Simulation summary

Within r2SCAN meta-GGA, monoclinic CuGaGe2P4 (Pc) is found to have an E_form of -0.2 eV atom⁻¹.